Calculated properties

Calculations on the monocation [Ru(C₂O₄)(H₂O)₄]⁺ in water solution (octahedral, doublet, ligand bound by 2 carboxyl O; ligand, in any protonation state: oxalate) with B3LYP-D4/C-PCM with no outer waters yield a shortest distance from Ru to a coordinated carboxyl O atom of 2.002 Å, a longest bond distance between Ru and a carboxyl O of the ligand of 2.013 Å, a shortest bond distance between ruthenium and an aqua ligand of 2.041 Å and a longest Ru–OH2 bond length of 2.109 Å.

Calculations on the monocation [Ru(C₄H₅NO₄)(H₂O)₃]⁺ in water solution (octahedral, doublet, ligand bound by 1 amine N and 2 carboxyl O; ligand, in any protonation state: L-aspartate) with B3LYP-D4/C-PCM with no outer waters yield a shortest distance from Ru to a coordinated carboxyl O atom of 1.983 Å, a longest bond distance between Ru and a carboxyl O of the ligand of 1.992 Å, a Ru-N(amino) bond length of 2.060 Å, a shortest bond distance between ruthenium and an aqua ligand of 2.086 Å and a longest Ru–OH2 bond length of 2.154 Å.

With B3LYP-D4/C-PCM with no outer waters, we obtain for aqueous-phase [Ru(C₃H₃O₄)(H₂O)₄]2+ (octahedral, doublet, ligand bound by 2 carboxyl O, protonated at carboxyl O; ligand, in any protonation state: malonate) a shortest distance from Ru to a coordinated carboxyl O atom of 1.968 Å, a longest bond distance between Ru and a carboxyl O of the ligand of 2.054 Å, a shortest bond distance between ruthenium and an aqua ligand of 2.037 Å and a longest Ru–OH2 bond length of 2.097 Å.